Relaxed structures from a DFT study of Cu on Al's site at the Al core of the 90° Shockley partial in AlAs (F-43m)

They can include metastable forms and reference structures, such as a clean host or a free molecule. Learned potentials proposed many of the starting structures, and made any amorphous part.

The defect in the dipole's cell (Al287As288Cu), relaxed in r2SCAN:
576
Lattice="19.6482 -19.728 0.0167 22.0094 19.728 -0.0284 0 0 16.0645" pbc="T T T"
Al 24.937 -12.713 0.012
As 10.992 -10.266 0.018
As 17.98 -10.268 0.008
As 24.902 -10.259 0.005
Al 20.306 -9.451 0.008
Al 27.215 -9.464 0.009
As 20.342 -6.987 0.01
As 27.228 -7.004 0.008
Al 22.663 -6.163 0.008
Al 29.537 -6.221 0.029
Al 8.61 -6.136 0.005
Al 15.717 -6.144 0.007
As 29.604 -3.75 0.021
As 15.845 -3.687 0.008
As 22.792 -3.698 0.006
Al 18.207 -2.867 0.011
Al 25.115 -2.866 -0.003
As 3.395 -0.433 0.004
As 18.557 -0.423 0.024
Al 20.883 0.423 -0.002
As 35.475 2.832 0.006
As 21.195 2.874 0.005
As 14.412 3.003 -0.005
Al 23.523 3.712 0
Al 16.686 3.752 0.004
As 30.654 6.116 0.037
As 16.749 6.195 0.017
As 23.635 6.17 0.003
Al 12.153 6.973 -0.003
Al 19.043 6.997 0.006
Al 25.963 6.985 0.006
Al 32.991 6.972 0.001
As 12.152 9.418 -0.002
As 19.064 9.45 0.01
As 25.999 9.449 -0.001
Al 14.451 10.21 0.036
Al 21.361 10.277 -0.003
Al 28.326 10.273 0.008
As 21.318 12.737 -0.01
As 28.297 12.738 -0.014
Al 16.716 13.478 -0.001
Al 23.623 13.559 -0.017
Al 30.636 3.634 0.099
As 14.428 12.66 0.078
Al 31.92 -3.023 0.232
Al 13.968 0.605 0.244
As 32.477 -0.612 0.742
Al 11.619 0.718 1.286
As 34.779 -0.618 1.747
As 12.239 -3.539 1.887
As 28.85 -0.475 1.944
Al 24.368 0.428 1.94
As 16.979 -16.842 2.007
Al 19.294 -16.013 2.009
As 19.178 -13.557 2.011
As 26.086 -13.542 1.995
Al 14.481 -12.758 2.017
Al 21.493 -12.739 2.012
As 14.477 -10.276 2.013
As 21.456 -10.279 2.012
As 28.337 -10.293 2.005
Al 23.767 -9.455 2.015
Al 30.648 -9.534 2.022
Al 9.831 -9.404 2.029
Al 16.816 -9.446 2.018
As 30.641 -7.094 2.02
As 16.857 -6.977 2.025
As 23.791 -6.995 2.013
As 9.843 -6.911 2.012
Al 19.197 -6.16 2.02
Al 26.101 -6.189 2.013
Al 12.186 -6.037 1.966
As 5.008 -3.698 2.011
As 19.33 -3.697 2.027
As 26.196 -3.724 2.005
Al 35.148 -3.051 2.018
Al 7.338 -2.865 2.028
Al 21.67 -2.862 2.011
Al 28.502 -2.936 2.02
Al 14.692 -2.814 1.998
As 6.916 -0.423 1.984
As 22.017 -0.411 1.996
Al 4.552 0.431 1.978
Al 39.323 0.433 1.963
As 4.234 2.878 1.975
As 10.936 2.942 1.957
As 17.758 2.87 2.02
As 24.696 2.877 1.997
Al 34.199 3.587 2.018
Al 6.523 3.734 1.976
Al 20.061 3.701 2.017
Al 27.061 3.681 2.004
Al 13.179 3.786 1.956
As 27.142 6.15 2.009
As 34.151 6.084 2
As 13.282 6.225 2.022
As 20.173 6.16 2.015
Al 8.755 6.98 2.026
Al 15.583 6.978 2.023
Al 22.481 6.993 2.011
Al 29.487 6.961 2.048
As 15.609 9.426 2.038
As 29.516 9.447 2.018
As 22.517 9.455 2.008
Al 17.901 10.247 2.018
Al 24.832 10.279 2.005
As 17.866 12.704 2.018
As 24.799 12.742 1.995
Al 20.153 13.544 2.001
Al 27.119 13.569 1.995
As 20.036 16.005 1.983
Al 22.322 16.849 1.975
As 21.996 19.305 1.974
Al 32.93 -6.314 2.128
As 15.204 -0.415 2.103
Al 17.499 0.415 2.06
As 31.767 2.783 2.154
As 32.89 -3.873 2.268
Al 31.08 0.411 2.477
As 11.551 -0.302 3.733
As 38.117 -0.423 3.912
Al 27.702 0.415 3.9
Al 35.738 0.418 3.883
Cu 9.956 3.764 3.938
As 20.452 -16.85 4.014
Al 22.757 -16.024 4.012
As 15.68 -13.564 4.019
As 22.64 -13.569 4.017
Al 24.947 -12.753 4.011
Al 18.01 -12.739 4.018
As 10.993 -10.276 4.031
As 17.983 -10.277 4.019
As 24.893 -10.298 4.018
Al 20.308 -9.457 4.019
Al 27.201 -9.503 4.015
Al 13.317 -9.399 4.012
As 27.186 -7.059 4.02
As 20.346 -6.996 4.021
As 13.337 -6.906 3.994
Al 29.5 -6.345 4.028
Al 22.663 -6.166 4.018
Al 15.7 -6.121 4.031
Al 8.678 -6.037 4.022
As 29.491 -3.922 4.011
As 36.284 -3.773 4.048
As 15.799 -3.654 4.044
As 22.788 -3.705 4.015
As 8.702 -3.524 4.012
Al 3.793 -2.879 4.012
Al 18.184 -2.852 4.03
Al 25.105 -2.88 4.009
Al 11.163 -2.733 3.959
As 3.463 -0.423 3.999
As 25.401 -0.423 3.98
Al 1.133 0.427 3.989
Al 13.977 0.437 4.04
Al 20.908 0.422 4.033
Al 7.471 0.736 4.003
As 28.215 2.839 4.034
As 14.291 2.889 3.971
As 21.208 2.874 4.018
As 35.454 2.86 4.005
As 7.684 3.057 3.987
Al 16.599 3.685 4.014
Al 23.536 3.709 4.008
Al 37.798 3.703 3.981
As 9.855 6.126 3.99
As 16.714 6.145 4.027
As 23.647 6.173 4.013
Al 12.093 6.994 4.014
Al 19.016 6.967 4.02
Al 25.976 6.997 4.014
Al 32.992 6.961 4.015
As 12.15 9.444 4.023
As 19.052 9.427 4.021
As 26.02 9.469 4.011
Al 21.351 10.265 4.016
Al 28.35 10.31 4.018
As 21.314 12.727 4.008
As 28.353 12.796 4.001
Al 16.719 13.496 4.034
Al 23.619 13.555 4.001
As 23.498 16.015 3.986
Al 18.88 16.85 3.982
As 18.561 -0.409 4.089
Al 30.623 3.627 4.149
As 30.649 6.11 4.08
Al 14.456 10.202 4.051
As 14.448 12.642 4.094
Al 31.701 -3.047 4.27
As 31.187 -0.626 4.803
As 28.876 -0.62 5.782
As 34.806 -0.481 5.922
Al 39.305 0.425 5.927
Al 11.031 0.721 5.864
Al 8.754 6.997 5.944
As 16.963 -16.85 6.018
Al 19.286 -16.022 6.02
As 19.17 -13.564 6.027
As 26.087 -13.531 6.029
Al 14.515 -12.72 6.027
Al 21.488 -12.747 6.024
As 21.448 -10.287 6.028
As 28.338 -10.277 6.031
As 14.493 -10.25 6.016
Al 23.759 -9.465 6.021
Al 30.646 -9.509 6.043
Al 9.83 -9.41 6.038
Al 16.83 -9.439 6.026
As 16.871 -6.977 6.023
As 23.776 -7.008 6.028
As 9.84 -6.917 6.032
Al 19.207 -6.161 6.027
Al 26.087 -6.218 6.029
Al 12.189 -6.068 6.022
As 26.157 -3.763 6.026
As 5.017 -3.696 6.015
As 19.341 -3.703 6.024
As 12.244 -3.576 6.024
Al 28.466 -3.042 6.008
Al 7.346 -2.857 5.999
Al 21.679 -2.867 6.025
Al 35.124 -2.947 6.037
As 6.904 -0.41 6.041
As 22.033 -0.418 6.03
Al 4.55 0.437 6.015
Al 24.351 0.439 6.007
As 4.236 2.883 6.015
As 17.738 2.872 6.025
As 24.68 2.887 6.022
As 10.988 3.065 5.95
Al 6.52 3.746 5.989
Al 20.056 3.694 6.019
Al 27.032 3.703 6.02
Al 34.276 3.698 6.048
Al 13.281 3.764 6.014
As 13.294 6.209 6.006
As 20.171 6.157 6.026
As 27.133 6.167 6.029
As 34.198 6.162 6.022
Al 15.592 6.98 6.037
Al 22.482 6.989 6.02
As 22.519 9.453 6.021
As 29.511 9.46 6.033
Al 17.908 10.239 6.031
Al 24.836 10.277 6.018
As 17.879 12.691 6.029
As 24.804 12.742 6.008
Al 20.159 13.553 6.014
Al 27.124 13.569 6.005
As 20.041 16.018 5.993
Al 22.329 16.858 5.992
As 22.011 19.316 5.958
As 30.641 -7.066 6.058
Al 32.941 -6.303 6.112
Al 14.659 -2.787 6.067
Al 17.35 0.431 6.072
Al 29.475 6.982 6.064
As 15.613 9.427 6.057
As 32.908 -3.86 6.198
As 14.939 -0.332 6.17
As 31.945 2.835 6.172
Al 32.593 0.455 6.487
As 10.213 -0.454 7.824
Al 27.94 0.419 7.917
Al 35.962 0.399 7.882
As 20.44 -16.852 8.03
Al 22.74 -16.02 8.033
As 15.682 -13.555 8.038
As 22.641 -13.56 8.033
Al 18.011 -12.732 8.037
Al 24.937 -12.709 8.016
As 17.981 -10.269 8.038
As 24.902 -10.256 8.032
Al 20.307 -9.451 8.036
Al 27.213 -9.456 8.029
Al 13.327 -9.428 8.03
As 13.368 -6.954 8.009
As 20.343 -6.988 8.04
As 27.227 -6.998 8.042
Al 22.664 -6.163 8.037
Al 8.613 -6.139 8.045
Al 15.72 -6.145 8.032
As 36.278 -3.796 8.024
As 8.525 -3.679 8.041
As 15.85 -3.687 8.028
As 22.793 -3.698 8.036
Al 3.824 -2.864 8.035
Al 18.213 -2.865 8.035
Al 25.115 -2.866 8.028
Al 10.862 -2.842 7.965
As 3.493 -0.41 8.049
As 18.566 -0.422 8.022
As 25.557 -0.418 7.956
As 38.266 -0.433 7.963
Al 1.133 0.424 8.011
Al 20.89 0.425 8.014
As 35.476 2.834 8.038
As 7.656 2.928 8.004
As 21.197 2.876 8.03
As 28.245 2.86 8.006
As 14.431 3.036 8.039
Al 23.525 3.714 8.027
Al 37.802 3.711 8.011
Al 9.938 3.788 7.997
As 9.856 6.228 7.993
As 16.76 6.208 8.046
As 23.636 6.173 8.033
Al 12.163 6.988 8.018
Al 19.054 7.006 8.039
Al 25.965 6.988 8.037
Al 32.99 6.972 8.033
As 12.155 9.429 8.028
As 19.071 9.459 8.042
As 26 9.452 8.031
Al 21.369 10.285 8.03
Al 28.327 10.276 8.041
As 21.328 12.747 8.023
As 28.3 12.743 8.023
Al 16.719 13.482 8.031
Al 23.634 13.571 8.018
As 23.521 16.032 8.001
Al 18.884 16.83 8.005
As 10.991 -10.267 8.052
Al 29.538 -6.22 8.058
As 29.603 -3.749 8.054
Al 7.952 0.49 8.069
Al 30.636 3.634 8.131
Al 16.709 3.767 8.05
As 30.653 6.116 8.069
Al 14.456 10.217 8.065
As 14.43 12.666 8.11
Al 31.919 -3.022 8.264
Al 13.984 0.647 8.295
As 32.475 -0.611 8.775
Al 11.677 0.628 9.469
As 34.778 -0.617 9.777
As 12.274 -3.593 9.914
As 16.98 -16.841 10.038
Al 19.295 -16.013 10.039
As 19.178 -13.556 10.042
As 26.07 -13.515 10.022
Al 14.481 -12.759 10.048
Al 21.492 -12.736 10.039
As 14.478 -10.277 10.045
As 21.454 -10.276 10.043
As 28.336 -10.269 10.038
Al 23.764 -9.453 10.042
Al 30.653 -9.525 10.048
Al 16.816 -9.446 10.047
As 23.789 -6.993 10.045
Al 19.197 -6.159 10.048
Al 26.098 -6.185 10.045
Al 12.199 -6.075 9.993
As 26.194 -3.72 10.039
Al 35.148 -3.05 10.049
Al 21.671 -2.861 10.04
Al 14.715 -2.814 10.024
As 28.848 -0.474 9.978
As 22.017 -0.409 10.02
Al 24.369 0.428 9.969
Al 39.331 0.435 9.983
As 4.233 2.876 10.02
As 10.985 2.942 10.002
As 24.697 2.878 10.026
Al 34.198 3.587 10.049
Al 20.083 3.707 10.049
Al 27.061 3.681 10.035
Al 6.495 3.77 9.992
Al 13.253 3.806 10.023
As 34.151 6.084 10.032
As 13.299 6.24 10.049
As 20.183 6.166 10.047
As 27.142 6.151 10.041
Al 8.723 7.018 9.996
Al 22.489 7.001 10.044
As 22.524 9.463 10.041
Al 24.84 10.29 10.039
As 17.869 12.708 10.049
As 24.812 12.756 10.029
Al 20.157 13.548 10.033
Al 27.133 13.592 10.033
As 20.041 16.009 10.014
Al 22.328 16.852 10.006
As 22.008 19.309 9.982
Al 9.83 -9.404 10.064
As 30.642 -7.089 10.054
As 16.857 -6.976 10.053
As 9.845 -6.911 10.052
As 5.036 -3.67 10.051
As 19.33 -3.695 10.054
Al 28.501 -2.935 10.053
Al 7.361 -2.791 10.078
As 15.272 -0.418 10.098
Al 4.65 0.435 10.062
Al 17.55 0.414 10.07
As 17.786 2.871 10.053
Al 15.607 6.989 10.056
Al 29.487 6.961 10.081
As 15.614 9.434 10.07
As 29.516 9.447 10.05
Al 17.908 10.253 10.051
Al 32.932 -6.31 10.159
As 7.029 -0.339 10.166
As 31.766 2.782 10.185
As 32.89 -3.871 10.3
Al 31.078 0.411 10.51
As 11.827 -0.401 11.744
As 38.118 -0.423 11.932
Al 27.699 0.416 11.934
Al 35.738 0.418 11.91
As 20.444 -16.849 12.045
Al 22.746 -16.019 12.048
As 22.632 -13.564 12.049
Al 18.009 -12.737 12.049
Al 24.934 -12.74 12.047
Al 13.32 -9.404 12.048
As 13.342 -6.915 12.034
As 29.49 -3.921 12.044
As 22.785 -3.703 12.048
Al 3.791 -2.872 12.045
Al 25.102 -2.878 12.043
Al 11.207 -2.765 11.973
As 3.439 -0.421 12.012
As 25.395 -0.42 12.014
Al 1.121 0.427 12.008
As 14.341 2.867 12.011
As 35.453 2.86 12.036
As 7.568 3.022 12.022
Al 23.544 3.711 12.041
Al 37.795 3.704 12.011
Al 9.87 3.802 12.007
As 9.857 6.243 12.006
As 23.652 6.176 12.046
Al 25.979 7.001 12.047
Al 32.992 6.96 12.048
As 26.025 9.474 12.043
Al 21.354 10.267 12.048
As 21.315 12.728 12.04
As 28.362 12.806 12.035
Al 23.619 13.557 12.034
As 23.497 16.015 12.017
Al 18.879 16.85 12.012
As 15.679 -13.562 12.051
As 10.994 -10.278 12.064
As 17.981 -10.274 12.052
As 24.886 -10.288 12.051
Al 20.306 -9.454 12.051
Al 27.191 -9.495 12.051
As 27.184 -7.054 12.054
As 20.343 -6.992 12.053
Al 29.499 -6.343 12.061
Al 22.661 -6.165 12.052
Al 15.702 -6.123 12.061
Al 8.685 -6.01 12.06
As 36.283 -3.774 12.079
As 15.807 -3.657 12.074
As 8.717 -3.491 12.058
Al 18.191 -2.851 12.062
As 18.581 -0.41 12.118
Al 14.117 0.399 12.088
Al 20.921 0.422 12.064
As 28.213 2.84 12.066
As 21.22 2.875 12.052
Al 16.636 3.689 12.05
As 16.725 6.148 12.061
As 30.649 6.109 12.112
Al 12.159 7.014 12.055
Al 19.026 6.971 12.053
As 19.054 9.429 12.054
As 12.149 9.453 12.058
Al 14.462 10.204 12.086
Al 28.355 10.318 12.05
As 14.447 12.642 12.126
Al 16.719 13.495 12.066
Al 30.622 3.627 12.182
Al 31.7 -3.046 12.303
Al 8.059 0.627 12.263
As 31.185 -0.625 12.835
Al 10.373 0.62 13.406
As 28.874 -0.62 13.815
As 16.955 -16.851 14.049
As 5.006 -3.705 14.043
Al 28.465 -3.042 14.042
Al 7.317 -2.807 14.042
As 34.809 -0.481 13.953
Al 24.347 0.44 14.044
Al 39.291 0.422 13.953
As 4.217 2.88 14.044
As 10.985 2.941 13.971
Al 13.276 3.72 14.029
As 13.289 6.174 14.048
Al 8.725 7.005 14.038
Al 24.834 10.273 14.05
As 24.799 12.736 14.04
Al 20.153 13.548 14.045
Al 27.118 13.567 14.035
As 20.033 16.012 14.024
Al 22.32 16.854 14.02
As 21.989 19.312 13.975
Al 19.276 -16.021 14.051
As 19.167 -13.562 14.059
As 26.066 -13.52 14.069
Al 14.516 -12.718 14.062
Al 21.484 -12.743 14.06
As 21.445 -10.283 14.062
As 28.337 -10.276 14.06
As 14.493 -10.247 14.056
Al 23.756 -9.464 14.061
Al 30.648 -9.508 14.087
Al 9.831 -9.407 14.069
Al 16.829 -9.437 14.06
As 30.64 -7.066 14.09
As 16.868 -6.974 14.059
As 23.774 -7.007 14.062
As 9.844 -6.914 14.062
Al 32.94 -6.304 14.147
Al 19.205 -6.159 14.063
Al 26.084 -6.217 14.064
Al 12.191 -6.061 14.06
As 26.156 -3.762 14.059
As 19.337 -3.7 14.063
As 12.252 -3.575 14.066
Al 21.676 -2.865 14.061
Al 35.124 -2.948 14.068
Al 14.669 -2.794 14.1
As 6.737 -0.411 14.064
As 22.027 -0.416 14.072
Al 4.468 0.423 14.054
Al 17.387 0.421 14.115
As 17.757 2.865 14.061
As 24.681 2.887 14.058
Al 20.067 3.694 14.054
Al 27.033 3.704 14.054
Al 34.277 3.698 14.08
Al 6.493 3.762 14.057
As 20.174 6.156 14.061
As 27.134 6.167 14.061
As 34.199 6.162 14.055
Al 15.589 6.965 14.072
Al 22.483 6.987 14.053
Al 29.475 6.982 14.096
As 15.606 9.415 14.091
As 22.518 9.45 14.054
As 29.512 9.461 14.064
Al 17.903 10.232 14.063
As 17.873 12.685 14.061
As 32.908 -3.861 14.23
As 15.01 -0.355 14.228
As 31.945 2.835 14.204
Al 32.595 0.454 14.518
As 10.206 -0.407 15.697
Al 35.963 0.398 15.916
Al 10.836 -2.774 15.971
As 25.556 -0.418 15.991
As 38.267 -0.434 15.999
Al 1.071 0.419 16.046
Al 7.927 0.445 15.997
Al 27.939 0.419 15.95
As 7.646 2.898 16.027
As 28.245 2.86 16.039
Al 37.801 3.71 16.045
Al 9.929 3.758 16.013
As 9.85 6.206 16.037
As 23.501 16.018 16.031
Al 18.881 16.828 16.038
As 20.428 -16.852 16.06
Al 22.729 -16.018 16.061
As 15.682 -13.555 16.072
As 22.637 -13.559 16.067
Al 18.011 -12.732 16.072
Al 13.324 -9.418 16.069
As 13.362 -6.941 16.054
As 36.276 -3.799 16.056
As 8.52 -3.679 16.056
Al 3.801 -2.877 16.054
